* H₂SO₄-mediated hydrolytic B-O cleavage of B(OH)₂-OSi(OH)₃ (a cluster representing borosilicate glass) in water, 3 additional explicit water molecules, 1 M preassociated etchant, associative pathway: r²SCAN-D4/SMD//B3LYP-D4 (remark: this method missed its lab check; in ωB97M-V/SMD it lies below a neighboring minimum, so is no barrier from that side) Gibbs free energy of TS2 (2 H transfers) relative to the separated reactants at 25 °C 34.6 kJ/mol
* amorphous 5:1:3 indium-gallium-zinc oxide, O atom (neighbours Ga at 1.83 Å (which has 5 O), In at 2.10 Å (5 O), In at 2.16 Å (4 O); 3.34 Å from the defect) at an O vacancy (charge 0; the missing O was bonded to 3 In and 1 Zn; nearest metals In at 1.7 Å, In at 1.8 Å, In at 2.7 Å, Zn at 2.7 Å and In at 3.6 Å): LAK ΔSCF on r²SCAN geometries (remark: not checked against measurements; a learned potential made the glass) O 1s core-level shift (CLS) from the mean O binding energy in the pristine film -0.26 eV
* YNi₄B in P6/mmm, r2SCAN lattice parameters and atomic positions: DFT (PBEsol) Fermi velocity averaged over the Fermi surface 4.10 ×10⁵ m/s
* InGaZnO₄ in P2/m, vacant Ga site, no cation disorder, net spin moment per supercell 1 μB in charge state -2 and 0 μB in charge state -3: HISS (remark: one charge is never the lowest (negative U); the same atoms are lower as another defect; such barriers missed their lab check, and real ones can be far lower) height of the crossing point above the initial-state minimum in the configuration coordinate diagram, electron capture at q = -2 0.02 eV, Marcus barrier for electron capture in charge state -2 0.04 eV, Marcus hole-capture barrier, q = -3 0.12 eV
* wurtzite GaN in P63mc, interstitial Ni, charge +2, spin 1, about C3v symmetry, nucleus: Ga with 4 N at 1.91 to 2.01 Å and 1 Ni at 2.63 Å, 2.63 Å from the atom with the most spin, mean of 3 alike: DD-PBE0 on HSE06 geometries (remark: the sign means little, as η is near 1) e²qQ/h for ⁶⁹Ga 23.2 MHz
* gas-phase dissociative electron attachment e⁻ + GeH3(NEt2) → GeH2(NEt2) + H⁻: r²SCAN-D4//ωB97X-D3(BJ) (remark: not checked against measurements) thermochemical threshold at 0 K 2.49 eV
* monoclinic Ga₂O₃, interstitial Ga, total magnetic moment 1 μB for q = +2 and 0 μB for q = +1: DFT (r2SCAN) (remark: one charge is never the lowest (negative U); from an extrapolated curve; such barriers missed their lab check, and real ones can be far lower) height of the crossing point above the initial-state minimum in the configuration coordinate diagram, electron capture at q = +2 0.04 eV, Marcus barrier for electron capture in charge state +2 0.07 eV
* OH-terminated amorphous HfO₂ (6.7 OH nm⁻²), reaction [I]* + HfCl4 → Cl* + [I]HfCl3 at a full inhibitor layer of iodoethane (bound by EtI → C2H5* + I*; 1.7 per nm²), A = 1.19 nm² per cell: optB88-vdW//r²SCAN+rVV10 (remark: not checked against measurements; one patch of a glass that a learned potential made) net reaction energy with reactants and products at infinite separation 1.25 eV
* amorphous Ga-Zn oxide (Ga:Zn = 2:1), O atom (bonded to 2 Ga and 1 Zn; to 2 Ga and 2 Zn without the defect; 2.84 Å from the defect) at an O vacancy holding one H (charge -1; as H on metal; the missing O was bonded to 2 Ga and 1 Zn; nearest metals Ga at 1.3 Å, Ga at 2.0 Å, Zn at 2.1 Å, Ga at 3.1 Å and Ga at 3.3 Å): HSE06 on r²SCAN geometries (remark: such values missed their lab check; a learned potential made the glass; metals trap two of the electrons, and in HSE06 such forms are almost never as stable as charge +1) ¹⁷O quadrupole coupling C_Q (eQV_zz/h) 5.16 MHz
* the aqueous cleavage of the Si-Si bond of SiH(GeH3)2-SiH3 (a cluster model of SiGe) by HF2⁻, 3 further explicit waters, etchant at 1 mol/L, associative path: B3LYP-D4/C-PCM (remark: this method missed its lab check) free energy difference at 25 °C between the two points that fix the ωB97M-V barrier (upper minus lower) 131.0 kJ/mol
* monoclinic P21/c Hf₀.₅Zr₀.₅O₂ doped with 12.5% C on the cation sites, no applied stress, one SQS realization with cell contents Hf₁₄Zr₁₄C₄O₆₄: r²SCAN+rVV10 effective coordination number of oxygen 2.8, mean interatomic distance from O to its bonded neighbors 1.958 Å
* 2H-MoS₂ in P6₃/mmc, O replacing S adjacent to W replacing Mo, 2H phase, experimental lattice parameters, 0 charge state, Cs symmetry: hybrid DFT (HSE06) bond length r(O–W) in the defect centre 2.030 Å
* V_O defect in amorphous In-Zn oxide, In/Zn = 2/1, sample #8 (168 atoms), Fermi level at the CBM, relative to ½O₂: DFT (r2SCAN) (remark: a learned potential made the glass; not checked against measurements) formation energy at the most stable site in charge state +2 0.83 eV, formation energy at the most stable site in charge state 0 2.79 eV
* IrAl in Pm3̄m, F hopping between interstitial positions: RPBE on rescaled r²SCAN geometries (remark: not checked against measurements; the real crystal is probably full of vacancies, unlike this ideal one) migration energy for three-dimensional diffusion excluding zero-point energy 0.37 eV, energy barrier to diffusion in 3D with zero-point vibrational energy from r2SCAN 0.36 eV
* N diffusion into the stepped Ir(211) surface, nitrogen at 1.4 atoms per nm², moving from its lowest energy minimum at depths up to 2.15 Å to its lowest at depths of 2.15 to 4.3 Å: r²SCAN+rVV10 on rescaled rev-vdW-DF2 geometries energy barrier for the entire pathway, neglecting zero-point vibrational energy 2.93 eV
* metal–insulator–metal stack of a-SiO₂ between TiN(001) electrodes, with 1.7 more O atoms per nm², interface #1: DFT (PBEsol) (remark: one small model of the interface; the same calculation in HSE06 failed its lab check on electron barriers) metal/oxide valence band offset, EF − EV(oxide) 3.44 eV
* clean TiN (100) facet, MoO2Cl2 adsorbed on a full inhibitor layer of 1-hexyne (bound by BuCCH → C6H9* + ½ H2; 5.6 per nm²), less one molecule per cell,, A = 1.78 nm² per cell: transition-state theory on optB88-vdW//r²SCAN+rVV10 (remark: not checked against measurements; it binds more strongly between the inhibitors; with estimated vibrations) activation energy for molecular desorption from the Arrhenius equation at 400 °C 0.64 eV, log10 k_des (k_des in s⁻¹) for desorption of the intact molecule at 250 °C 10.3, log10 k_des (k_des in s⁻¹) for desorption of the intact molecule at 400 °C 11.7, log10 k_des (k_des in s⁻¹) for desorption of the intact molecule at 550 °C 12.5
* gaseous Ge(vinyl), name: vinylgermanium: ωB97M-V//ωB97X-D3(BJ) Ge 4p character of the added electron's orbital in the geometry-optimised anion 84 %, C 2p character of the added electron's orbital in the geometry-optimised anion 16 %, excess-electron orbital RMS radius (optimised anion) 2.1 Å
* single Ta atom on freestanding 1H-phase WS₂ monolayer with two S vacancies on opposite faces at nearest sites: RPBE on r²SCAN+rVV10 geometries (remark: not checked against measurements) energy barrier for passing through the monolayer from the landing site 4.50 eV
* OH-terminated amorphous SiO₂ (4.1 OH nm⁻²), (cyclopentadienyl)tris(dimethylamido)hafnium adsorbed on a full inhibitor layer of 1,2,4-triazole (bound by triazole + OH* → C2H2N3* + H2O; 3.4 per nm²), A = 1.45 nm² per cell: transition-state theory on optB88-vdW//r²SCAN+rVV10 (remark: not checked against measurements; one patch of a glass that a learned potential made; the slab has a lower form; with estimated vibrations) activation energy for molecular desorption from the Arrhenius equation at 250 °C 1.03 eV, log10 k_des (k_des in s⁻¹) for desorption of the intact molecule at 150 °C 6.8, log10 k_des (k_des in s⁻¹) for desorption of the intact molecule at 250 °C 9.1, log10 k_des (k_des in s⁻¹) for desorption of the intact molecule at 350 °C 10.7
* atomic B adsorbed on Si-terminated TaSi2(10-12): rev-vdW-DF2 shortest B–Si bond length between adsorbate and surface 1.97 Å, shortest B–Ta bond length between adsorbate and surface 2.44 Å
* first transition state in the aqueous cleavage of the Si-O bond of Si(OH)-O at a corner of the prism Si6O9, on the edge between its two triangles, whose other corners bear H (a cluster model of SiO2) by HF, 3 further explicit waters, etchant at 1 mol/L, associative path; at this point: Si-F forms: B3LYP-D4/C-PCM Si-O bond distance (bond to the leaving group) 1.643 Å, magnitude of the imaginary vibrational frequency 184 cm^-1, forming Si–F bond distance 2.267 Å, angle of the bond being formed to the leaving-group bond 82 degrees
* AlH(ads) on W(110): RPBE//rev-vdW-DF2 (remark: the same calculation in rev-vdW-DF2 missed its lab check) E_f relative to Al(s) and H₂(g) -0.73 eV
* reaction Al(C2H5)2(Cp)* → Al(C2H5)2* + (Cp)* on Al/Ni-terminated NiAl(110): RPBE//rev-vdW-DF2 (remark: no saddle was found on the path; the reactant is unbound in this method, so this means little) energy barrier of the proposed pathway from the adsorbed reactant 0.06 eV
* gas-phase dissociative electron attachment e⁻ + ZnMe(NEt2) → Zn(NEt2) + CH3⁻: r²SCAN-D4//ωB97X-D3(BJ) (remark: not checked against measurements) thermochemical threshold at 0 K 3.19 eV
* reaction 4/3 RuOF4(g) + 2/3 Si2H6(g) → Ru(s) + 1/3 RuO4(g) + 4/3 SiF4(g) + 2 H2(g): optB88-vdW//rev-vdW-DF2 (remark: this method missed its lab check, putting depositions too far uphill) electronic contribution to the reaction energy -11.02 eV, free energy change of the reaction at 200 °C, 1 bar of each gas -11.75 eV, free energy change of the reaction at 300 °C, 1 bar of each gas -11.89 eV, free energy change of the reaction at 400 °C, 1 bar of each gas -12.03 eV
* gas-phase dissociative electron attachment e⁻ + GeHMe2Cl → GeMe2Cl⁻ + H: r²SCAN-D4//ωB97X-D3(BJ) (remark: not checked against measurements) thermochemical threshold at 0 K 1.48 eV
* intermediate in the aqueous cleavage of the Si-C bond of SiF3-CH3 (a cluster model of a low-k organosilicate) by HF2⁻, no further explicit waters, etchant at 1 mol/L, associative path; at this point: adduct: ωB97M-V/SMD//B3LYP-D4 Wiberg bond index (WBI) for the Si-C bond to the departing group 0.78, q_IAO(central Si) 1.96 e, q_IAO(leaving C) -0.95 e
* a Si dangling bond (backed by two Si and one O) with added OH near the interface of HfO2 on Si(001), 0.6 Å into the Si from interface 2, the lower (001) face of Si against HfO2: HISS (remark: one site in one model; shallow levels aren't counted; a lower structure may be missing) stable defect charge state q from VBM to CBM of Si 0.00 e
* a-Si₃N₄ with an areal density of 4.3 per nm² for NH₂ and 4.3 per nm² for NH, reaction N-H* + Ru(EtCp)2 → N-Ru(EtCp)* + EtCpH (Ru(EtCp)2 = bis(ethylcyclopentadienyl)ruthenium) at a full inhibitor layer of butylamine (bound by BuNH2 → C4H11N*; 1.7 per nm²), 1.16 nm² slab cell, gas phase at 10 Pa: transition-state theory on ωB97M-V//r²SCAN+rVV10 (remark: not checked against measurements; its edge-sharing tetrahedra may be unusually reactive; one patch of a glass that a learned potential made; the slab has a lower form; with estimated vibrations) Arrhenius activation energy of the gaseous product's desorption step, 250 °C 0.60 eV, log10 of the desorption rate constant of the gaseous product in s⁻¹ at 250 °C 12.6
* amorphous In-Zn oxide (In:Zn = 1:5), O atom (bonded to 1 In and 3 Zn; 3.31 Å from the defect) at an O vacancy holding two H (charge +2; as one H on metal and a hydroxyl; the missing O was bonded to 3 In; nearest metals In at 2.1 Å, In at 2.2 Å, In at 2.9 Å, Zn at 3.5 Å and In at 3.6 Å): HSE06 on r²SCAN geometries (remark: such values missed their lab check; a learned potential made the glass) ¹⁷O quadrupole coupling C_Q (eQV_zz/h) 3.60 MHz
* orthorhombic Ta₃N₅, Br replacing N, Wyckoff position 8f, coordinated by 3 Ta at 2.01 Å on average: DFT (r2SCAN) nearest-neighbour Br–Ta distance, charge state +2 2.53 Å, Br displacement from the ideal lattice site, charge state +2 1.08 Å